Calculated properties

Within PBEsol+DMFT, tetragonal strontium manganese tin oxide Sr2MnSnO6 (I4/m) (+2.4% biaxial strain in the (001) plane) is found to have a computed band gap of 2.07 eV.
Within HSE06 hybrid DFT, Cd2Si2PSb2As (C2) is found to have a computed band gap of 0.97 eV.
Within r2SCAN+rVV10+SOC, tetragonal AgSc2AsSe2 (I-4m2) is found to have a computed band gap of 1.22 eV.
Within B1WC, monoclinic magnesium niobium sulfide MgNb2S6 (C2/m) (on the lattice of MgV2S6) is found to have a computed band gap of 1.96 eV.
Ba2SrCaSe4 (P2/m) was studied in HISS, where its computed band gap equals 3.12 eV.
Within HSE06+D3(BJ), Ta3NbSe8 (R3m) is found to have a computed band gap of 0.00 eV.
orthorhombic MgZn2SeTe2 (Imm2) (on the lattice of CdZn2SeTe2) was studied in DD-RSH-CAM, where its computed band gap equals 2.83 eV.
hexagonal hafnium diboride (+1.5% uniaxial strain along [11-20]) was studied in WC, where its computed band gap equals 0.00 eV. In experiments on unstrained HfB2 (P6/mmm), the band gap is 0 eV (a metal, no gap).